N on Ge's site next to interstitial F in diamond-cubic Ge (Fd-3m) (at the measured lattice, charge 0, C1 but nearly Cs symmetry) was studied in HSE06 (remark: the structure may be metastable in r2SCAN), where its mean distance from N to 3 Ge neighbours (for the defect's N, 64-site cell, one k-point) equals 1.935 Å and its bond length F-Ge (at the defect, 64-site cell, one k-point) equals 1.781 Å.